DFT results

[DFT (PBEsol)] α-cristobalite SiO2(101) with 4.9 single silanols per nm², band of the Si-O stretch of OH bonded to Si (mixed with the motion of the slab's own bonds; the lower in wavenumber of 2 such; one mode per cell) at the reacting site before the step O-HfCl3* + H2O2 → O-HfCl2(OOH)* + HCl (earlier: HfCl4 binds at O-H and loses Cl as HCl), 1.6 nm² cell: avg. bond length (stretching bonds) = 1.643 Å